Computed values

Compound & Space group & Case & Theory & Remark & Surface energy [J/m2] \\
\hline
(110)-oriented RuNiCuAl2 surface & I4mm, no. 107 & 4.2 Å thick & HISS & doubtful: it includes the strain energy of another functional's geometry & 2.16 \\